{"formula": "Ni4GeSi", "sg": "Pnma, #62", "xc": "DFT (r2SCAN)", "ρ_calc [g/cm³]": 8.11, "formation energy with respect to competing phases [meV/atom]": 9, "E_coh [eV/atom]": 4.92, "density of states at the Fermi level [per eV per atom]": 0.23}
{"formula": "Na7EuBe8SiO4(AsO4)7", "sg": "P1, #1", "xc": "DFT (r2SCAN)", "ρ_calc [g/cm³]": 3.53, "formation energy with respect to competing phases [meV/atom]": 19, "E_coh [eV/atom]": 4.99}
{"formula": "CrSn6Ge6Te13", "sg": "P1, #1", "xc": "DFT (PBEsol)", "ρ_calc [g/cm³]": 6.56, "formation energy with respect to competing phases [meV/atom]": 46, "density of states at the Fermi level [per eV per atom]": 0.16}
{"formula": "Hg3Te2Cl2", "sg": "I213, #199", "xc": "r2SCAN+rVV10", "ρ_calc [g/cm³]": 7.63, "formation energy with respect to competing phases [meV/atom]": -58, "E_coh [eV/atom]": 1.96, "experimental value": "density = 7.12 g/cm³ (powder)"}
{"formula": "Ca2Rh2Sn", "sg": "P4/mbm, #127", "xc": "DFT (r2SCAN)", "ρ_calc [g/cm³]": 6.25, "formation energy with respect to competing phases [meV/atom]": 85, "E_coh [eV/atom]": 4.24, "density of states at the Fermi level [per eV per atom]": 0.67}
{"formula": "La8Gd8Al16O47", "sg": "Pm", "xc": "DFT (r2SCAN)", "ρ_calc [g/cm³]": 6.93, "formation energy with respect to competing phases [meV/atom]": 32, "E_coh [eV/atom]": 6.76}
{"formula": "SrCaO2", "sg": "R-3m, #166", "xc": "DFT (r2SCAN)", "ρ_calc [g/cm³]": 4.30, "formation energy with respect to competing phases [meV/atom]": 28, "E_coh [eV/atom]": 5.46}
{"formula": "TaO(AsO4)", "sg": "Pnma", "xc": "DFT (r2SCAN)", "ρ_calc [g/cm³]": 5.05, "formation energy with respect to competing phases [meV/atom]": -50, "E_coh [eV/atom]": 5.79}
{"formula": "Cs3Lu3HfO8", "sg": "P63/m", "xc": "DFT (r2SCAN)", "ρ_calc [g/cm³]": 7.40, "formation energy with respect to competing phases [meV/atom]": 35, "E_coh [eV/atom]": 6.04}
{"formula": "BeGeSi29N40", "sg": "Pm, #6", "xc": "DFT (r2SCAN)", "ρ_calc [g/cm³]": 3.31, "formation energy with respect to competing phases [meV/atom]": 41, "E_coh [eV/atom]": 5.93}
{"formula": "KYNb6Cl18", "sg": "R3, #146", "xc": "r2SCAN+rVV10", "ρ_calc [g/cm³]": 3.52, "formation energy with respect to competing phases [meV/atom]": -16, "E_coh [eV/atom]": 4.53}
{"formula": "NiCo4Te10", "sg": "Pnnm", "xc": "DFT (r2SCAN)", "ρ_calc [g/cm³]": 7.66, "formation energy with respect to competing phases [meV/atom]": 25, "E_coh [eV/atom]": 3.24, "density of states at the Fermi level [per eV per atom]": 0.36}
{"formula": "LiBiO2(OH)2", "sg": "P1, #1", "xc": "r2SCAN+D4", "ρ_calc [g/cm³]": 5.64, "formation energy with respect to competing phases [meV/atom]": 27}
{"formula": "SrAg2O2", "sg": "P41212", "xc": "DFT (r2SCAN)", "ρ_calc [g/cm³]": 6.01, "formation energy with respect to competing phases [meV/atom]": 35, "E_coh [eV/atom]": 3.94}
{"formula": "HfSnN2", "sg": "R3m", "xc": "DFT (r2SCAN)", "ρ_calc [g/cm³]": 8.38, "formation energy with respect to competing phases [meV/atom]": 315, "E_coh [eV/atom]": 5.58}
{"formula": "Fe13Cu2Si4", "sg": "Cmcm, #63", "xc": "DFT (r2SCAN)", "ρ_calc [g/cm³]": 7.42, "E_coh [eV/atom]": 4.73, "density of states at the Fermi level [per eV per atom]": 0.58}
{"formula": "BaSrBe4N4", "sg": "P4/nbm, #125", "xc": "r2SCAN+rVV10", "ρ_calc [g/cm³]": 4.20, "formation energy with respect to competing phases [meV/atom]": 0, "E_coh [eV/atom]": 5.12}
{"formula": "NiCo2MnNb2O9", "sg": "P-3, #147", "xc": "r2SCAN+rVV10", "ρ_calc [g/cm³]": 5.79, "formation energy with respect to competing phases [meV/atom]": 56, "E_coh [eV/atom]": 5.95}
{"formula": "ZrGeSi", "sg": "Fdd2", "xc": "DFT (r2SCAN)", "ρ_calc [g/cm³]": 6.13, "formation energy with respect to competing phases [meV/atom]": 138, "E_coh [eV/atom]": 5.26, "density of states at the Fermi level [per eV per atom]": 0.32}
{"formula": "orthorhombic LaGaO3", "sg": "Pnma", "xc": "r2SCAN+U", "ρ_calc [g/cm³]": 7.21, "formation energy with respect to competing phases [meV/atom]": -16, "experimental value": "density = 7.208 g/cm³ (perovskite, from unit-cell volume)"}
{"formula": "Tc3Ge", "sg": "P42/mnm, #136", "xc": "DFT (PBEsol)", "ρ_calc [g/cm³]": 11.02, "formation energy with respect to competing phases [meV/atom]": -1, "density of states at the Fermi level [per eV per atom]": 0.44}
{"formula": "W2FeB2", "sg": "Immm, #71", "xc": "DFT (r2SCAN)", "ρ_calc [g/cm³]": 14.32, "formation energy with respect to competing phases [meV/atom]": 17, "E_coh [eV/atom]": 6.96, "density of states at the Fermi level [per eV per atom]": 0.38}
{"formula": "WTe2", "sg": "Pnma, #62", "xc": "r2SCAN+D4", "ρ_calc [g/cm³]": 9.15, "density of states at the Fermi level [per eV per atom]": 0.13, "experimental value": "WTe2 (orthorhombic, Pmn21): density = 9.44 g/cm³"}
{"formula": "Zr2Ru3Si", "sg": "P63/mmc, #194", "xc": "DFT (PBEsol)", "ρ_calc [g/cm³]": 9.10, "formation energy with respect to competing phases [meV/atom]": 88, "density of states at the Fermi level [per eV per atom]": 0.69}
{"formula": "Mg2MnN2", "sg": "P-3m1, #164", "xc": "r2SCAN+rVV10", "ρ_calc [g/cm³]": 3.90, "formation energy with respect to competing phases [meV/atom]": 170, "E_coh [eV/atom]": 4.03}
{"formula": "Sr16Zr7PoO32", "sg": "P-1, #2", "xc": "r2SCAN0", "ρ_calc [g/cm³]": 5.31}
{"formula": "Ni5CuGe2", "sg": "I4/mmm, #139", "xc": "DFT (r2SCAN)", "ρ_calc [g/cm³]": 9.31, "formation energy with respect to competing phases [meV/atom]": 21, "E_coh [eV/atom]": 4.56, "density of states at the Fermi level [per eV per atom]": 0.43}
{"formula": "Cs15NaPd8I16Cl32", "sg": "C2, #5", "xc": "HSEsol", "ρ_calc [g/cm³]": 4.26, "formation energy with respect to competing phases [meV/atom]": 13}
{"formula": "Ca3AlV12O32", "sg": "P1, #1", "xc": "hybrid DFT (HSE06)", "ρ_calc [g/cm³]": 3.29, "formation energy with respect to competing phases [meV/atom]": 52}
{"formula": "Pt3Rh6Se16", "sg": "P-1, #2", "xc": "r2SCAN+rVV10", "ρ_calc [g/cm³]": 8.30, "formation energy with respect to competing phases [meV/atom]": 49, "E_coh [eV/atom]": 4.31, "density of states at the Fermi level [per eV per atom]": 0.43}
{"formula": "ThBi2", "sg": "P4/nmm, #129", "xc": "r2SCAN+rVV10", "ρ_calc [g/cm³]": 11.30, "formation energy with respect to competing phases [meV/atom]": -55, "E_coh [eV/atom]": 4.47, "density of states at the Fermi level [per eV per atom]": 0.35}
{"formula": "NdAlO3", "sg": "Cmcm, #63", "xc": "DFT (r2SCAN)", "ρ_calc [g/cm³]": 5.15, "formation energy with respect to competing phases [meV/atom]": 66, "experimental value": "NdAlO3 (perovskite, R-3c): density = 6.89 g/cm³ (from unit-cell volume)"}